Computed values

Q: What does r2SCAN+U shifted to the HSE06 gap give for Cr(BF4)2 in C2/c?
A: The n(0) is 1.37, the clamped-ion dielectric permittivity ε(∞) is 1.87, the refractive index at a wavelength of 589 nm is 1.37, the long-wavelength birefringence is 0.013, the double refraction for 589 nm light is 0.013 and the V-number is 100.